Hf adatom on freestanding h-BN monolayer with a one-ring, six-atom pore, 6 rim atoms each bonded to one H by RPBE on r²SCAN+rVV10 geometries (remark: the same calculation in r2SCAN+rVV10 missed its lab check) => saddle-point energy for permeation relative to the free atom -0.21 eV, transition-state energy for passing through the sheet, relative to an adatom on the pristine sheet -0.09 eV
the product complex of the gas-phase ligand exchange NiCl2 + AlH3 → NiHCl + AlH2Cl, triplet by ωB97X-D3(BJ) => interatomic distance R(Ni-Cl) for the bond cleaved during the reaction 2.49 Å, Mayer bond order (MBO) of the Ni–Cl bond cleaved during the reaction 0.34, interatomic distance R(Al-H) for the bond cleaved during the reaction 3.73 Å, Mayer bond order (MBO) of the Al–H bond cleaved during the reaction 0.00, d(Ni–H) for the bond formed by the reaction 1.51 Å, Mayer bond order of the Ni–H bond formed in the reaction 1.00
diamond cubic Si, C$_{\mathrm{Si}}$-Ga$_{\mathrm{Si}}$, in its lowest form at each charge by HSE06 hybrid DFT => lowest diagonal component of the elastic dipole tensor in its principal axes, for charge state -1 and a Fermi level at the valence band edge (positive if it swells the crystal) -13.6 eV, second-largest principal value of the elastic dipole tensor P$_{ij}$ at q = -1 with the Fermi level at the valence band edge (positive sign for expansion) -13.6 eV, P$_{max}$(q = -1, E$_{F}$ = E$_{VBM}$), largest eigenvalue of the elastic dipole tensor (positive = expansion) -12.4 eV
pristine RuAl (110) facet, Si atom (in C2H6Si; bonded to 2 C, and to 2 Ru of the surface) of reacted SiHMe3 (split into C2H6Si (on Ru), H (on Ru) and CH3 (on Ru)), coverage 1.00 per nm² by r²SCAN+rVV10 (remark: other products may be lower) => bond distance R(Si–C) 1.89 Å, length of the shortest bond from silicon to surface ruthenium 2.40 Å, longest Si–Ru bond length to the surface 2.43 Å, z − z(top heavy atom of the adsorbate-free surface) 2.1 Å